When monoclinic PdAu2Sn6 (space group C2/m, no. 12) is calculated with PBEsol (remark: without LO-TO splitting), the highest optical phonon frequency at Γ is 180 1/cm.